Computed values

r2SCAN+rVV10 with HSE06 band edges run on LiF(100) on BaO2(001) finished: VBO (LiF − BaO2) = -3.81 eV, CBO (LiF − BaO2) = 4.19 eV
r2SCAN with HSE06 band edges run on W/amorphous Al2O3 interface (remark: a learned potential made the glass; doubtful) finished: φBp = 4.34 eV
r2SCAN+rVV10 with HSE06 band edges run on TeO2/ZrNBr vdW heterojunction (remark: this method failed a lab check: barrier for holes) finished: VBO (ZrNBr − TeO2) = -0.393 eV
r2SCAN+rVV10 run on CaGe2O5(100)/CaMg2N2(10-11) finished: work of separation per unit area = 1.93 J m-2, shortest film–substrate distance = 1.82 Å, interface dipole = 3.14 eV
r2SCAN+rVV10 with HSE06 band edges run on Rb2O(111) on Te2O5(10-1) finished: VBO (Rb2O − Te2O5) = 1.16 eV, CBO (Rb2O − Te2O5) = 0.576 eV
r2SCAN+rVV10 run on body-centered cubic W(110)/Fe(110) finished: work of separation per unit area = 5.63 J m-2, shortest film–substrate distance = 2.53 Å, work function difference (W minus Fe) = -0.285 eV
r2SCAN+rVV10 run on Pm-3m YZn(100) on Fm-3m BaS(100) finished: shortest film–substrate distance = 2.34 Å, interface dipole = 1.88 eV
r2SCAN run on orthorhombic intermetallic Pt4InSn (Pmc2_1) finished: formation energy = -0.42 eV per atom
r2SCAN run on Fe5Co4Al (P4/mmm) finished: net magnetization = 0.00 Bohr magnetons per atom
r2SCAN+rVV10 run on Pt(100)/orthorhombic CsPbBr3(010), fit 2 (remark: this method failed a lab check: work of separation) finished: work of separation per unit area = 1.14 J m-2
r2SCAN run on rhombohedral ZrTa2C2 (zirconium tantalum carbide) (R-3m) finished: formation energy = -0.83 eV per atom
r2SCAN+rVV10 run on single-layer Sb2Te3 supported on Ag(100) finished: ideal work of separation (unrelaxed) = 0.866 J m-2, vertical separation dz at the interface = 2.54 Å, work function Φ of the contact = 4.32 eV, ΔE_vac on adding the sheet = -0.0947 eV
r2SCAN+rVV10 run on Ti5Si3(10-10)/rhombohedral GeTe(11-20) finished: shortest film–substrate distance = 2.37 Å, interface dipole = -0.994 eV
r2SCAN+rVV10 with HSE06 band edges run on BaTe(100) on GeS(001) finished: VBO (BaTe − GeS) = 0.104 eV, CBO (BaTe − GeS) = 0.459 eV
r2SCAN+rVV10 run on Sb2Te3/SiH vdW heterojunction finished: E_bind = 8.73 meV/Å^2, interfacial distance = 2.87 Å, interface dipole = 0.0262 eV
r2SCAN+rVV10 with HSE06 band edges run on In2Se3-tet/TeO2 vdW heterojunction (remark: this method failed a lab check: barrier for holes) finished: VBO (TeO2 − In2Se3-tet) = -1.12 eV